First-principles data

When Hg4ZnS5 (R3m) is calculated with Stillinger-Weber (force field), the bulk modulus is 77 GPa.
When YScAl$_2$N$_4$ (C2/m) (+4.5% biaxial strain in the (001) plane) is calculated with mBJ, the theoretical smallest direct gap is 2.308 eV.
When Sc$_4$InN$_5$ (Immm) is calculated with HSE06, the theoretical band gap is 1.67 eV.
When Ba$_2$FeCd (R3m) is calculated with r2SCAN, the net moment is 0.00 μB/atom.
We ran rev-vdW-DF2 on CsLiSe (P4/nmm) and found that its energy of formation is -1.26 eV/atom.
We ran PBEsol+DMFT on CrRu$_2$Ga (Fm$\bar{3}$m) (on the lattice of CrMn2Ga) and found that its largest lasting moment of a d shell in the paramagnet is 1.804 μB, its largest instantaneous moment of a d shell is 2.583 μB and its mass enhancement of the quasiparticles is 2.505.
When Ba$_2$HfO$_4$ (I4/mmm) is calculated with r2SCAN, the lowest optical phonon at the zone centre (negative if imaginary) is 86.25 cm⁻¹, the mean electronic relative permittivity is 4.070, the long-wavelength refractive index (mean over directions) is 2.017 and the birefringence (extraordinary less ordinary index) is 0.026.
When IrCu$_3$ (Pmm2) is calculated with HISS, the density of states within about 0.2 eV of the Fermi level is 0.388 states/eV per atom.
We ran BEEF-vdW on La$_4$Ti$_4$SiGeO$_{18}$ (Cm) and found that its theoretical band gap is 2.52 eV.
When CsLi$_5$Bi$_2$ (P3m1) is calculated with HSE06, the theoretical band gap is 0.30 eV.
When Bi$_2$Te$_5$ (C2/m) is calculated with rev-vdW-DF2, the volume is 36.2 Å³/atom.
When BaSiF$_6$ (R$\bar{3}$m) is calculated with PBEsol, the theoretical smallest direct gap is 7.673 eV.
When MgCd$_2$ZnSe$_4$ (Pm) (at 0.5 GPa) is calculated with HSE06, the theoretical band gap is 2.11 eV.
We ran rVV10 on WO$_2$ (C2/c) and found that its density is 10.35 g/cm³, its mean distance to the nearest neighbour is 2.015 Å, its lattice constant a is 5.686 Å, its lattice constant c is 4.806 Å, its β of the conventional cell is 117.9 ° and its mean distance from the W site to its 2 nearest neighbours is 2.015 Å. In the lab, WO2 (P21/c) shows a density of 10.8 g/cm³.
We ran PBEsol on Al$_3$P$_2$As (P3m1) and found that its static permittivity is 10.8.
When Re$_5$Ga (Cmmm) (on the lattice of Mn5Ga) is calculated with MACE-MPA-0 (machine-learned potential) (remark: doubtful: it relaxed to a cell whose proportions differ from the given one's by over 8%), the lowest optical phonon at the zone centre (negative if imaginary) is 136.9 cm⁻¹.
When Hf2SiN (P63/mmc) is calculated with LDA, the density of states within about 0.2 eV of the Fermi level is 0.329 states/eV per atom.
We ran HSE06 on NiAs-type CrS (on the lattice of NbS) and found that its net moment is 2.00 μB/atom.
When ZnTiN$_2$ (I$\bar{4}$2d) is calculated with optB88-vdW, the hole mass (harmonic mean over directions) is 0.954 m_e.
When CoSi (Pnma) (-2.4% biaxial strain in the (001) plane) is calculated with PBEsol, the volume is 11.0 Å³/atom.
We ran r²SCAN+D3(BJ) on LiIrTe$_2$ (R$\bar{3}$m) and found that its lowest optical phonon at the zone centre (negative if imaginary) is 106.0 cm⁻¹.
We ran HSE06 on Li$_2$CrOCl$_5$ (Cm) and found that its largest spin moment on one atom is 1.000 μB.
We ran MACE-MPA-0 (machine-learned potential) on Mg$_6$Cu$_2$Pd (P$\bar{3}$m1) (remark: without LO-TO splitting) and found that its top optical phonon is 286 cm-1.
We ran PBEsol on Zr$_3$TiSi$_4$ (Pm) and found that its volume is 16.6 Å³/atom.